harmonic transition-state theory on RPBE//rev-vdW-DF2 predicts that the elementary step MoO2F2* + * → MoOF2* + O* on Mo(321) (remark: it probably has a faster way to split) has a log10 k_fwd (s⁻¹) at 200 °C of 11.0, a log10 k_fwd (s⁻¹) at 300 °C of 11.4, a log10 k_fwd (s⁻¹) at 400 °C of 11.7, a log10 of the reverse rate coefficient in s⁻¹ per surface site at 300 °C, for unit coverages of the reacting species of 7.6 and a log10 γ at 300 °C, γ = reaction probability per gas-surface collision of 0.0.

RPBE//rev-vdW-DF2 gives the dissociation of adsorbed CH into C and H adatoms on Rh(111) with 4.0 preadsorbed C atoms per nm² (in-plane cell area 1.01 nm²) a transition-state energy relative to the adsorbed reactant of 1.38 eV, an activation energy of the reverse reaction from the separately adsorbed products of 0.57 eV and a TS energy shift, covered minus clean surface, gas-referenced of 0.53 eV.

HSE06 gives threefold-coordinated Si atom bonded to two N and one O, close to the Si2N2O/Si(001) interface (3.5 Å into the amorphous Si2N2O from interface 1, total charge 0, reaction: Si• + HCl → Si-Cl + H) (remark: one path at one site in one model; an end point may not be fully relaxed; the products have a lower arrangement; not checked against measurements) a final-state energy, EFS, with the bare neutral dangling bond and HCl in the gas phase as the energy zero of 1.40 eV.

r2SCAN-D4/SMD//B3LYP-D4 predicts that the aqueous cleavage of the B-O bond of B(OH)2-OSi(OH)3 (a cluster model of borosilicate glass) by HF with H3PO4 (with 3 extra water molecules treated explicitly, 1 mol L⁻¹ preassembled etchant, via an associative pathway) (remark: this method missed its lab check; the change with temperature is unreliable) has a log10 of the reaction rate per bond in 1/s from the Eyring equation at 80 °C with the preassociated etchant complex at 1 M of 5.1 and a log10 of the reaction rate per bond in 1/s from the Eyring equation at 160 °C with the preassociated etchant complex at 1 M of 4.4.

r2SCAN-D4/SMD//B3LYP-D4 predicts that H3O⁺-promoted hydrolysis of the Si–Cl bond of SiH3-Cl in aqueous acid (3 additional explicit H₂O, etchant at 1 mol L⁻¹, associative reaction path) (remark: this method missed its lab check; probably too high, as the hydronium must stay beside the bond) has a Gibbs energy of activation at 25 °C taken as the largest increase from the reactants or any preceding minimum of 55.3 kJ mol⁻¹ and a log₁₀(k_TST/s⁻¹) per bond (25 °C, [etchant] = 1 M) of 3.1.

ωB97M-V//ωB97X-D3(BJ) gives the Ti(N(CH3)2)3(SiH3) + HN(CH3)2 product channel of the gas-phase Ti(N(CH3)2)4 + SiH4 reaction (remark: not checked against measurements) a singlet TS enthalpy relative to isolated reactants (T = 298 K) of 122.9 kJ mol⁻¹.

PBEsol gives the perovskite compound SrTiO3 ((001) film clamped to the lattice of BaSnO3, space group Ima2) (remark: not checked against measurements) an energy cost of straining the stress-free cell of 211.2 meV per formula unit, an average in-plane stress σ_avg (> 0 for tension) of 8.0 GPa and an ε_biaxial (positive in tension) of 5.89 %.

r2SCAN+rVV10 predicts that rock-salt MgO with 5 Be for Mg in 16 formula units (lowest arrangement found, stress-free, space group P1, pseudocubic axes a ≤ b ≤ c) (remark: not checked against measurements; the rock-salt cell is probably only metastable) has an a of 4.132 Å, a cell length b of 4.135 Å, a length of lattice vector c of 4.182 Å, a volume per f.u. of 17.83 Å^3 and a largest absolute difference between a cell angle and 90° of 2.3 °.

PBEsol on HSE06 geometries predicts that N on O's site with added H (charge 0; 0.6 Å into the amorphous InGaZnO4 from the interface; nearest its centre are H at 0.5 Å, N at 0.5 Å and Zn at 2.1 Å) in a stack of amorphous SiO2 on amorphous InGaZnO4 (model 2) (remark: atoms' shifts narrowly missed their lab check; one small model of the interface) has an initial-state Zn 2p BE shift due to the defect for the atom with the lower of 2 distinct values 2.1 Å from its center of 0.16 eV, a defect-induced Zn 2p core-level binding energy shift (initial-state approximation, single atom at 2.1 Å from the defect centre, higher-valued of 2 groups there) of 0.23 eV, an initial-state In 3d BE with the defect minus that without it, for one atom 2.3 Å from the defect center of -0.04 eV, an initial-state O 1s BE with the defect minus that without it, for one atom 2.7 Å from the defect center of 0.18 eV, a defect-induced O 1s XPS binding energy shift in the initial-state approximation, averaged over 2 atoms located 2.9 Å from the center of the defect of -0.05 eV and an initial-state Si 2p BE with the defect minus that without it, for one atom 2.9 Å from the defect center of -0.01 eV.

CCSD(T)//ωB97X-D3(BJ) predicts that the gas-phase dissociative electron attachment e⁻ + La(SH) → La⁻ + SH (remark: not checked against measurements; an atom's spin-orbit lowering may be too small) has a thermochemical threshold Eth(0 K) of 3.34 eV.

r2SCAN gives an O atom (bonded to 2 In and 2 Zn; 2.98 Å from the defect) at interstitial H (charge +1; as a hydroxyl; nearest metals Zn at 2.4 Å, Zn at 2.6 Å, Zn at 2.6 Å, In at 2.7 Å and In at 2.8 Å) in amorphous ternary oxide containing indium and zinc in a mole ratio of 1 to 2 (remark: not checked against measurements; a learned potential made the glass; without the cell's charged background, about 0.2 eV higher per unit of positive charge; with the core hole its sign may differ) an initial-state O 1s core-level shift (CLS) from the mean O binding energy in the defect-free film of 0.29 eV and an initial-state O 1s core-level binding energy shift relative to the same atom in the defect-free structure of -0.05 eV.

r2SCAN ΔSCF on r2SCAN+rVV10 geometries gives a surface Al atom (bonded to 3 O, and to N of the adsorbate; 0.2 Å above the adsorbate-free surface's top heavy atom) beside intact adsorbed N2 on bare α-Al2O3(0001) (coverage 0.73 per nm²) an Al 2p3/2 CLS relative to the substrate component of 0.30 eV, an Al 2p3/2 BE shift from the substrate line (initial-state part only) of -0.18 eV and a final-state (screening) contribution to the Al 2p3/2 binding energy shift from the substrate line of 0.48 eV.